Simulation summary

crystal & space group & system & theory & remark & m_e* [m₀] \\
\hline
PbMoO4 (lead molybdate) & I4_1/amd, tetragonal & at the lattice parameters of BaMoO4 & r²SCAN+rVV10 & - & 0.93 \\
Rb2K2Zn2SnSi & Amm2, orthorhombic & - & r²SCAN & - & 1.15 \\
Pb2ZrO2Se2 & I4/mmm, tetragonal & uniaxial [110] strain of +3%, laterally clamped & r²SCAN+SOC & - & 0.34 \\
Hf3ZrS8 & R-3m, rhombohedral & +2.4% uniaxial deformation along [1-100] & rev-vdW-DF2 & - & 0.45 \\
Hf3Fe4Sn & R-3m, rhombohedral & - & r²SCAN & doubtful & 0.47 \\
CH7N7O4 & Pc & - & LDA & doubtful & 7.26 \\
CsTaCl6 & F-43m & - & SCAN & - & 1.91 \\
Al6Si5 & R-3c, rhombohedral & - & MVS & - & 0.58 \\
Ga6S2OSe6 & Imm2, orthorhombic & - & PBEsol & - & 0.17 \\
TlKS & Pnma, orthorhombic & - & HSE06 & - & 0.56 \\
Ba4Ge2N4Br2ICl & P1, triclinic & - & PBEsol & - & 0.42 \\
AlSr2NbO6 & P4/mmm, tetragonal & - & r²SCAN & doubtful & 0.43 \\
C6H4INO & P21 & - & rVV10 & doubtful & 2.38 \\
C6H4BrNO2 & P1, triclinic & at a pressure of 2 GPa & GLLB-SC & - & 3.92 \\
Pb7S5Se2 & R-3m, rhombohedral & - & r²SCAN & doubtful & 0.17 \\
GeSiCSn & I2_12_12_1, orthorhombic & +2% uniaxial deformation along [010] & r²SCAN & - & 0.41 \\